Formula, Space group, Case, Theory, Density of electronic states g(E) within roughly 0.4 eV on either side of the Fermi level [states/eV per atom]
Pt6Cu8SnPb, P-1, -, HISS, 0.215
LaSnSe, I4/mmm, "neutral point defect Sn_Se, 30-atom host supercell", r2SCAN meta-GGA, 0.319